We ran vdW-DF2 on the ReF₆ adsorption complex on clean Cu(111) (molecular adsorption, coverage 1.14 nm⁻²) and found that its shortest bond from adsorbate F to surface Cu is 2.18 Å.